Calculations on the reaction O-Si(NMe2)3* + NH3 → O-Si(NH2)(NMe2)2* + HNMe2 (co-reactant's ligand exchange; following O-H* + Si(NMe2)4 → O-Si(NMe2)3* + HNMe2; the grafted Si is bonded to one O of the surface) on hydroxylated α-cristobalite SiO2(101) (single silanols, 4.9 OH/nm²) (1.63 nm² cell) with r2SCAN+rVV10 yield a highest occupied level of the slab (before the step, relative to vacuum) of -5.37 eV, a lowest unoccupied level of the slab (before the step, relative to vacuum) of -0.88 eV and a change in the cell's outward dipole (at the transition state, from the surface before the step) of 0.46 e Å.
With r2SCAN+rVV10, we obtain for the reaction N-H* + AlH3(NEtMe2) → N-AlH2(NEtMe2)* + H2 (first ligand exchange) on β-Si3N4(0001) slab with 6.0 NH2 and 6.0 NH surface sites per nm² (1.50 nm² cell) a highest occupied level of the slab (after the step, with any gaseous product gone, relative to vacuum) of -3.94 eV, a lowest unoccupied level of the slab (after the step, with any gaseous product gone, relative to vacuum) of -0.40 eV and a change in the cell's outward dipole (after the step, with any gaseous product gone, from the surface before the step) of 0.26 e Å.